Calculated properties

SevenNet-0 (machine-learned potential) predicts that BaPdMnGa (R3m) (remark: without LO-TO splitting) has an ω_max(Γ) of 204 cm^-1.
DFT (PBEsol) gives Pt4Ge (No. 2) (remark: without LO-TO splitting) an ω_max(Γ) of 242 cm^-1.
PET-OMAD-S (machine-learned potential) gives NaBaHgBi (No. 216) (remark: without LO-TO splitting) an ω_max(Γ) of 123 cm^-1.
DFT (PBEsol) gives FeSc2Si2 (No. 71) (remark: without LO-TO splitting) an ω_max(Γ) of 442 cm^-1.
DFT (PBEsol) gives MgS2 (No. 205) (remark: without LO-TO splitting) an ω_max(Γ) of 490 cm^-1.
DFT (PBEsol) gives CsBaHgBi (No. 216) (remark: without LO-TO splitting) an ω_max(Γ) of 80 cm^-1.
SevenNet-0 (machine-learned potential) gives Ga3Al2N4P (No. 8) (remark: without LO-TO splitting) an ω_max(Γ) of 604 cm^-1.
DFT (r2SCAN) gives TiCo2Sn (P4/mmm) (-1% biaxial strain in the (001) plane) (remark: without LO-TO splitting) an ω_max(Γ) of 310 cm^-1.